Computed values

crystal & case & method & remark & result \\
\hline
homogeneous gas-phase protolytic reaction between Sn(CH$_{3}$)$_{4}$ and N$_{2}$H$_{4}$ producing Sn(NH$_{2}$NH)(CH$_{3}$)$_{3}$ and CH$_{4}$ & - & PW6B95-D3(BJ)//ωB97X-D3(BJ) & the same calculation in ωB97M-V missed its lab check on activation energies & activation enthalpy at 298 K (from separated reactants, singlet path) 166.4 kJ/mol \\
gas-phase reaction SbH2Et → SbH3 + C2H4 & - & ωB97M-V//PBE0-D3(BJ) & not checked against measurements & activation enthalpy at 298 K (one step) 258.1 kJ/mol; Gibbs energy of activation at 298 K and 1 bar (one step) 257 kJ/mol; Gibbs energy of activation at 500 K and 1 bar (one step) 256 kJ/mol; Gibbs energy of activation at 700 K and 1 bar (one step) 255 kJ/mol \\
homogeneous gas-phase protolytic reaction between Sn(CH$_{3}$)$_{3}$(NH$_{2}$) and NH$_{3}$ producing Sn(CH$_{3}$)$_{2}$(NH$_{2}$)$_{2}$ and CH$_{4}$ & - & PW6B95-D3(BJ)//ωB97X-D3(BJ) & the same calculation in ωB97M-V missed its lab check on activation energies & activation enthalpy at 298 K (from separated reactants, singlet path) 159.7 kJ/mol \\
the gas-phase protolysis MoOCl4 + CH3CH2OH → MoO(CH3CH2O)Cl3 + HCl & - & ωB97M-V//ωB97X-D3(BJ) & this method missed its lab check on activation energies & activation enthalpy at 298 K (from separated reactants, singlet path) -3.2 kJ/mol \\
homogeneous gas reaction in which VCl$_{4}$ and SiH$_{2}$I$_{2}$ swap ligands to yield VCl$_{3}$I and SiH$_{2}$ClI & - & PBE0-D3(BJ)//ωB97X-D3(BJ) & not checked against measurements & activation enthalpy at 298 K (from separated reactants, doublet path) 80.2 kJ/mol \\
the gas-phase protolysis TaBr5 + PH3 → Ta(PH2)Br4 + HBr & - & ωB97M-V//ωB97X-D3(BJ) & this method missed its lab check on activation energies & activation enthalpy at 298 K (from separated reactants, singlet path) 85.2 kJ/mol \\
gas-phase abstraction Ni(Me-amd)2 + CH3 → Ni(CH3NC(CH2)NCH3)(Me-amd) + CH4 & Me-amd: N,N'-dimethylacetamidinate & ωB97M-V//ωB97X-D3(BJ) & this method missed its lab check on activation energies & activation enthalpy at 298 K (from separated reactants, doublet path) 40.8 kJ/mol \\
formation of IrH$_{2}$(NH$_{2}$)(PF$_{3}$)$_{3}$ from IrH(PF$_{3}$)$_{3}$ and NH$_{3}$ by gas-phase oxidative addition & - & PW6B95-D3(BJ)//ωB97X-D3(BJ) & the same calculation in ωB97M-V missed its lab check on activation energies; the saddle lies below the product; strong spin-orbit coupling is left out & activation enthalpy at 298 K (from separated reactants, singlet path) 96.7 kJ/mol \\
gas-phase reaction CoCp(CO)2 + SiH(OSiH3)3 → CoH(CO)2 + Si(OSiH3)3(cyclo[CHCHCHCHCH]) & second reactant: a molecular model of a hydride; surface modeled: silica & PW6B95-D3(BJ)//ωB97X-D3(BJ) & not checked against measurements; the saddle lies below the separated products & activation enthalpy at 298 K (from separated reactants, triplet path) 132.1 kJ/mol \\
gas-phase abstraction Sc(Me-amd)Cp2 + H → Sc(CH3NC(CH3)NCH2)Cp2 + H2 & Me-amd: N,N'-dimethylacetamidinate & PW6B95-D3(BJ)//ωB97X-D3(BJ) & the same calculation in ωB97M-V missed its lab check on activation energies & activation enthalpy at 298 K (from separated reactants, doublet path) -4.3 kJ/mol \\
gas-phase abstraction Co(Me-amd)2 + H → Co(CH3NC(CH2)NCH3)(Me-amd) + H2 & Me-amd: N,N'-dimethylacetamidinate & PBE0-D3(BJ)//ωB97X-D3(BJ) & the same calculation in ωB97M-V missed its lab check on activation energies & activation enthalpy at 298 K (from separated reactants, quintet path) 20.2 kJ/mol \\
the gas-phase ligand exchange AlH(CH3CH(CH3)O)(CH3) + SiH4 → AlH2(CH3CH(CH3)O) + SiH3CH3 & - & ωB97M-V//ωB97X-D3(BJ) & not checked against measurements & activation enthalpy at 298 K (from separated reactants, singlet path) 108.0 kJ/mol \\